First-principles data

With r2SCAN, we obtain for Mg3Pd2PtGa3 (P-62m) an interband ε2 (3 eV) of 5.4 and an interband ε2 (5 eV) of 5.0.

With r2SCAN+U, we obtain for monoclinic Br8InNpTl2 (P2/m) a site moments (Np) of 3.77 μB.

With r2SCAN+rVV10, we obtain for Rb2VSeS2 (C2/m) a computed least direct gap of 0.99 eV.

With r2SCAN, we obtain for trigonal IrLaO6Y (P-31c) a mean electron effective mass of 1.50 m_e.

With r2SCAN, we obtain for hexagonal N3SnY4 (P63/mmc) a bulk modulus of 126 GPa.

Calculations on Ru2PtGa3 (Cmmm) with r2SCAN yield a states at the Fermi level of 0.21 per eV per atom.

With r2SCAN, we obtain for orthorhombic AmMnS3 (Pnma) a plasma frequency of 1.18 eV, a rms Fermi velocity of 1.46 ×10⁵ m/s, a resistivity times mean free path of 56.7 ×10⁻¹⁶ Ω m², a lowest plasma frequency of 1.13 eV, a highest plasma frequency of 1.20 eV and a resistivity times mean free path along best axis of 52.7 ×10⁻¹⁶ Ω m².

With r2SCAN, we obtain for tetragonal Cr4FeTa5 (P4/mmm) a mean Bader basin volume (Ta) of 15.9 Å³, a mean Bader basin volume (Cr) of 13.3 Å³ and a mean Bader basin volume (Fe) of 14.3 Å³.

With r2SCAN, we obtain for Rb2HgV2O7 (R-3m) an electron density of states mass of 3.1 m_e, an effective density of conduction states at 300 K of 1.4e+20 per cm³, a distance to the next conduction band of 0.30 eV, a hole mass of 4.0 m_e, a hole density of states mass of 9.6 m_e and an effective density of valence states at 300 K of 7.5e+20 per cm³.

With r2SCAN+rVV10 shifted to the HSE06 gap, we obtain for C17H20O (Cc) an onset of direct absorption at 1 per μm of 4.56 eV, a computed onset above band gap of 0.05 eV, an onset of direct absorption at 10 per μm of 5.60 eV, a direct absorption at 589 nm of 0.00 per μm and an efficiency of an ideal solar cell 0.5 μm thick by direct absorption of 0.0 %.

With r2SCAN+rVV10, we obtain for triclinic Br13Cu2 (P-1) an electrons per atom (filled shells, Cu 3d) of 9.6, a band centre from the valence band top (filled shells, Cu 3d) of -1.82 eV, an electrons per atom (filled shells, Br 4p) of 5.1 and a band centre from the valence band top (filled shells, Br 4p) of -2.68 eV.

Calculations on Dy5C2Br9 (P21/c) with r2SCAN+rVV10 yield a distance to the next valence band of 0.00 eV.